{"compound": "InAuScLi", "space_group": "F-43m", "method": "DFT (PBEsol)", "calculated band gap [eV]": 0.24}
{"compound": "Mn2GeSe4", "space_group": "Cmmm", "system": "on the lattice of Mn2SnSe4", "method": "HISS", "remark": "doubtful", "calculated band gap [eV]": 0.89}